DFT results

AlVO4 in P2/c (at 3 GPa) was studied in r2SCAN meta-GGA, where its lattice constant a equals 4.327 Å, its lattice constant b equals 5.330 Å, its lattice constant c equals 4.677 Å, its density equals 4.370 g/cm³, its mean distance to the nearest neighbour equals 1.799 Å and its mean distance from the Al site to its 8 nearest neighbours equals 2.151 Å.
Ba5Bi2O2 in P4/mmm was studied in HSE06 hybrid DFT, where its lattice constant a equals 5.386 Å, its lattice constant c equals 10.64 Å, its density equals 6.113 g/cm³, its mean distance to the nearest neighbour equals 2.883 Å and its mean distance from Ba to its 2 nearest neighbours equals 2.692 Å.